With r²SCAN+rVV10, we obtain for cobalt substituting for silicon (site 6 of 8) in trigonal SnSi₂ in P3m1, no. 156 (1 out of 32) (remark: doubtful) a ΔE_sub of 1.45 eV.
Calculations on a neutral Zn vacancy in Sc2ZnAl in Fm-3m (32-atom cell, from the pure elements) with GGA-PBEsol (remark: doubtful) yield a defect formation energy of 1.72 eV.
Calculations on phosphorus substituting for arsenic in tetragonal BaNi₂As₂ in I4/mmm, no. 139 (with 10% phosphorus) with GGA-PBEsol yield an electronic density of states near the Fermi level (within about 0.4 eV) of 0.696 states/eV per atom.
With GGA-PBE, we obtain for a neutral C vacancy (site 1 of 3) in GeSi3C3Sn in P3m1 (32-atom cell, from the pure elements) (remark: doubtful: it includes the strain energy of another functional's geometry) a defect formation energy of 2.47 eV.
Calculations on monoclinic ordered Ta₀.₅Nb₀.₅P(010) in Pc, no. 7 (4.7 Å thick) with GGA-PBEsol yield an average nearest-neighbor distance ⟨d_NN⟩ of 2.483 Å, a slab thickness d between the centres of the outermost atoms of 3.798 Å and a shortest nearest-neighbor distance of 2.445 Å.
Calculations on a 2D form of orthorhombic WTe₂ in Pmn2₁, no. 31 (2 ML) with PBE+D3(BJ) (remark: doubtful) yield an electronic density of states near the Fermi level (within about 0.2 eV) of 0.184 states/eV per atom.
With HSE, we obtain for a 2D form of hexagonal GeC in P6₃/mmc, no. 194 (1-layer) a valence band maximum below the vacuum level of 5.27 eV.
Calculations on hexagonal YNiAl in P6̄2m, no. 189 with MACE-MPA-0 (machine-learned potential) yield a mean atomic volume of 18.4 Å^3/atom.
With PBE+D3(BJ), we obtain for a neutral chlorine-site vacancy (site 1 of 3) in orthorhombic Cs₆Cl₅Br in Cmmm, no. 65 (24 atoms per supercell, pure elements as reference) (remark: doubtful: it includes the strain energy of another functional's geometry) a defect formation energy of 4.70 eV.
With GGA-PBEsol, we obtain for a neutral zinc-on-magnesium antisite in tetragonal Mg₂HgZnO₄ in P4/mmm, no. 123 (32-atom simulation cell) an electronic density of states near the Fermi level (within about 0.4 eV) of 0.086 states/eV per atom.
Calculations on As substituting for Ge (site 4 of 4) in Ge4Si in C2/m (1 in 24) with PW91 (remark: doubtful: it includes the strain energy of another functional's geometry) yield a ΔE_sub of 0.43 eV.
Calculations on a neutral Ti vacancy in half-Heusler TiNiSn in F-43m (24-atom cell) with GGA-PBEsol yield a calculated max. energy gap near E_F of 0.417 eV and a calculated E_LUMO − E_HOMO of 0.000 eV.
With TPSS, we obtain for InBGa4Al6Sb12 in Cm (remark: doubtful) an electron effective mass m* of 0.09 m_0.
Calculations on a neutral antimony-site vacancy (site 2 of 4) in orthorhombic In₅AlSb₆ in Pmm2, no. 25 (24-atom simulation cell) with GGA-PBEsol yield a mean outward relaxation of the nearest neighbours around the defect of -0.140 Å and a displacement d_max of the most displaced host atom of 0.648 Å.
With DFT-LDA, we obtain for a 2D form of monoclinic SbGaSe₂Te in Cm, no. 8 (2 ML) (remark: doubtful) a WF of 5.33 eV.
Calculations on cubic ordered GeTe₀.₇₅S₀.₂₅ in Pm3̄m, no. 221 with PBEsol0 (remark: doubtful: it includes the strain energy of another functional's geometry) yield a GeS–GeTe mixing energy (Fm3̄m endmembers as reference) of 69.82 meV/atom.